DFT-r2SCAN gives CuAgSb [F-43m] a mean interband ε2 from 800 to 2500 nm of 14.
DFT-r2SCAN gives MoCrIr6 [P4/mmm] a volume of 14.2 Å³/atom.
r2SCAN+rVV10 predicts that C5H6F6O2 [P1] has a theoretical least direct gap of 6.39 eV.
r2SCAN shifted to the HSE06 gap + spin-orbit coupling gives RaPb3F8 [I4/mmm] a refractive index at long wavelengths of 1.76, an electronic permittivity of 3.08, a refractive index at 589 nm of 1.79, a birefringence at long wavelengths of 0.000, a birefringence at 589 nm of 0.000 and a Abbe number of 34.
DFT-HSE06 gives Lu2Ni3P4 [P-4m2] a theoretical band gap of 0.00 eV.
DFT-r2SCAN gives Ba2Rh5As4 [Fmmm] a volume of 20.1 Å³/atom.
GW (G0W0 from r2SCAN) gives InP3O9 [Cc] a theoretical least direct gap of 8.28 eV, a quasiparticle weight at valence top of 0.81, a quasiparticle weight at conduction bottom of 0.86, a theoretical band gap with spin-orbit coupling of 8.29 eV and a theoretical least direct gap with spin-orbit coupling of 8.29 eV. When InP3O9 (phase not stated) is measured, the band gap is 5.6 eV.
DFT-r2SCAN predicts that LaRu2Ga2 [I4/mmm] has a states at the Fermi level of 0.68 per eV per atom.